Task: estimate the LAK on r2SCAN geometries result for an O atom (bonded to 2 Ga and 1 Zn; to 1 In and 2 Ga without the defect; 3.66 Å from the defect) at interstitial H (charge -1; as a hydroxyl; nearest metals Zn at 2.4 Å, Zn at 2.4 Å, In at 2.6 Å, Zn at 2.7 Å and Zn at 2.7 Å) in amorphous In-Ga-Zn oxide (In:Ga:Zn = 1:3:6) (remark: such values missed their lab check; a learned potential made the glass; metals trap two of the electrons, and in HSE06 such forms are almost never as stable as charge +1).
Answer: quadrupole coupling C_Q of ¹⁷O 4.58 MHz

Task: estimate the HSE06 on r2SCAN geometries result for an O atom (bonded to 1 In and 2 Ga; 3.21 Å from the defect) at interstitial H (charge -1; as H on metal; nearest metals In at 1.7 Å, Ga at 2.9 Å, In at 2.9 Å, Ga at 3.4 Å and Ga at 3.5 Å) in low-density a-InGaZnO4 model with ρ = 5.53 g·cm⁻³ (remark: such values missed their lab check; a learned potential made the glass; usually not the lowest form at this charge; includes a lasting rearrangement of the glass).
Answer: quadrupole coupling C_Q of ¹⁷O 4.06 MHz